Simulation summary

DFT (PBEsol) predicts that the band of the Si-O stretch of O bonded to Hf and Si (one mode per cell) at the reacting site after the step Hf-O-H* + Ti(OMe)4 → Hf-O-Ti(OMe)3* + MeOH (earlier: HfCl4 binds at O-H and loses Cl as HCl, then H2O replaces the grafted group's Cl with OH, releasing HCl (three times)) on α-cristobalite SiO2(101) with 4.9 single silanols per nm² (1.6 nm² cell) (remark: not checked against measurements; the product may have lower forms; rough, from few k-points) has an IR intensity per cell summed over both in-plane directions of 230 km/mol.